Calculated properties

rVV10 gives a neutral O self-interstitial (O_i) in stannous oxide (SnO) (Pmn21, orthorhombic) (+2.4% biaxial strain in the (010) plane, 32-atom supercell) a maximum displacement of a host atom from its unrelaxed position of 0.411 angstrom.

DFT (PBE) gives the (001) surface of titania-II (slab thickness = 9.9 Å) an avg. NN distance rNN of 1.835 angstrom, a separation of the film's two opposite outermost atomic planes of 9.002 angstrom and a separation of the closest pair of atoms of 1.814 angstrom.

DFT (PBEsol) gives the (100) surface of ordered CdS0.6Se0.4 (I-4m2, tetragonal) (slab thickness = 8.4 Å) an ionization energy of 5.80 eV.

DFT (PBE) gives O on the N site (O_N) in beta-gallium(III) nitride (1-in-16 replacement) (remark: doubtful) a net μ_spin per cell of 0.297 μB and a maximum spin magnetic moment on a single atom of 0.009 μB.